formula & symmetry & system & method & volume per atom [A^3/atom] \\
\hline
ordered Hf0.5Ti0.5ZrO & P1 & at p = 1.5 GPa & MACE-MPA-0 (machine-learned potential) & 15 \\